| crystal | symmetry | method | real part of the dielectric function at 633 nm | optical dielectric constant (imaginary part, 633 nm) |
|---|---|---|---|---|
| Al₃Zn₅Y₂ | No. 115 | DFT-r2SCAN | -0.61 | 23 |